C diffusion along the Σ17 (530)[001] symmetric tilt grain boundary in bcc Mo was studied in r2SCAN meta-GGA (remark: this method missed its lab check), where its energy change on segregation from the lowest-energy site in bulk Mo (negative if energetically favourable) equals -2.27 eV.
H diffusion along the coincidence interface of Mo(110) with TiN(001) (12:10 surface unit cells, twist angle 26.2°, in-plane strain in TiN of -1.9% and -4.1%) was studied in RPBE (remark: the same calculation in r2SCAN missed its lab check; an idealized interface), where its energy change on segregation from the lowest-energy site in bulk Mo (negative if energetically favourable) equals -0.89 eV.